Simulation summary

hexagonal La2O3 (P-3m1), Hf on La's site next to interstitial O, charge -1
functional: r2SCAN meta-GGA
remark: such values missed their lab check, which had only other elements
La 3d binding-energy shift from the defect-free crystal in the initial-state approximation (average of 3 atoms 3.2 Å from the defect center): 0.20 eV
La 3d binding-energy shift from the defect-free crystal in the initial-state approximation (average of 2 atoms 4.4 Å from the defect center): -0.12 eV
La 3d XPS binding energy shift from the pristine host (initial-state approximation, one atom 4.5 Å away from the defect center): -0.08 eV
La 3d binding-energy shift from the defect-free crystal in the initial-state approximation (average of 3 atoms 5.2 Å from the defect center): -0.48 eV
La 3d XPS binding energy shift from the pristine host (initial-state approximation, one atom 5.6 Å away from the defect center): -0.45 eV

rhombohedral LaAlO<sub>3</sub>, Al vacancy defect neighboring H in an interstitial position (Vac<sub>Al</sub>–H<sub>i</sub>), charge state -2
functional: r2SCAN meta-GGA
remark: such values missed their lab check, which had only other elements
initial-state La 3d core-level shift (CLS, binding-energy scale) from the perfect lattice for one atom in the shell 3.0 Å from the defect center, ranked 3rd of the shell's 3 site classes by decreasing value: -0.32 eV
initial-state La 3d BE shift vs. pristine bulk (2-atom average, 3.0 Å from defect center, 2nd highest value of 3 site types there): -0.23 eV
initial-state La 3d BE shift vs. pristine bulk (one atom at 3.0 Å from the defect center, highest-valued of 3 distinct environments there): -0.17 eV
Al 2p XPS binding energy shift from the pristine host (initial-state approximation, one atom 3.3 Å away from the defect center): 0.11 eV
La 3d binding-energy shift from the defect-free crystal in the initial-state approximation (average of 4 atoms 3.4 Å from the defect center): -0.30 eV
Al 2p XPS binding energy shift from the pristine host (initial-state approximation, one atom 3.9 Å away from the defect center): -0.48 eV